DFT results

formula & space group & case & method & remark & highest zone-center phonon frequency [cm⁻¹] \\
\hline
CoPt & Amm2 & - & PET-OMat-S (machine-learned potential) & without LO-TO splitting & 213 \\
Ni$_6$Ge$_2$Si & P$\bar{6}$2m & - & PET-OMat-S (machine-learned potential) & without LO-TO splitting & 390 \\
Au2ZnSiS4 & Pc & - & PET-MAD-S 1.6 (machine-learned potential) & without LO-TO splitting & 524 \\
Mg$_2$ScN & R$\bar{3}$m & - & BEEF-vdW & without LO-TO splitting & 466 \\
Fe$_{10}$CoPd & P$\bar{1}$ & - & PET-OMat-S (machine-learned potential) & without LO-TO splitting & 306 \\
Fe$_5$Pt$_4$Ni & Pmmm & - & LDA & without LO-TO splitting & 269 \\
CoPtRh$_3$Al$_3$ & P4mm & - & HSE06 & without LO-TO splitting & 431 \\
CoAuSn$_2$ & P$\bar{3}$m1 & - & PET-OMat-S (machine-learned potential) & without LO-TO splitting & 209 \\
BeCu$_2$GeO$_4$ & I$\bar{4}$ & - & SevenNet-0 (machine-learned potential) & without LO-TO splitting & 678 \\
CsAg$_2$TlSe$_2$ & P$\bar{3}$m1 & - & GAM & without LO-TO splitting & 109 \\
Cd$_3$Zn$_3$S$_2$Se$_4$ & Cm & - & Stillinger-Weber (force field) & without LO-TO splitting & 413 \\
RbCN & Pmmn & - & r2SCAN & without LO-TO splitting & 2139 \\
NaCdCO3F & P-6m2 & - & PBEsol & without LO-TO splitting & 1441 \\
LiSeAsS & Cm & - & GAM & without LO-TO splitting & 431 \\
Ta$_2$NbSiC$_4$ & P3m1 & - & PET-OMAD-S (machine-learned potential) & without LO-TO splitting & 728 \\
hcp Ni & P6$_3$/mmc & - & PBEsol & without LO-TO splitting & 305 \\
Ca$_2$CuInO$_3$S & P4/nmm & - & MACE-MPA-0 (machine-learned potential) & without LO-TO splitting & 664 \\
Co$_2$NiPd & P4/nmm & - & r2SCAN & without LO-TO splitting & 273 \\
MgPbSnTe$_3$ & P3m1 & - & BEEF-vdW & without LO-TO splitting & 189 \\
LiTaSe$_2$ & P6$_3$/mmc & cell parameters taken from LiTaS$_2$ & SevenNet-0 (machine-learned potential) & without LO-TO splitting & 439 \\
HfNbCoSi$_2$ & I$\bar{4}$m2 & - & r2SCAN & without LO-TO splitting & 528 \\
MnFePtNi & Pmmm & - & PET-OMat-S (machine-learned potential) & without LO-TO splitting & 262 \\
YAu$_4$Ga & Cmmm & - & PET-OMat-S (machine-learned potential) & without LO-TO splitting & 208 \\
CaZn$_2$O$_3$ & P3m1 & - & PBEsol & without LO-TO splitting & 584 \\